At the RPBE//rev-vdW-DF2 level, OH on Si-terminated tetragonal MoSi₂(112) (remark: the same calculation in rev-vdW-DF2 missed its lab check) shows an E_form using H₂O gas and H₂ gas as references of -1.09 eV. At the rev-vdW-DF2 level, cyclo-C(CCH₂)CHCH(O)CHCH adsorbed on Ru(101̄1) (remark: this method missed its lab check) shows a formation energy E_f with respect to gaseous CH₄, H₂O and H₂ of 5.60 eV.